Calculated properties

1. Ca7Mn16BeAs16 (Cm): DFT-r2SCAN cell volume per atom 21.3 Å³ per atom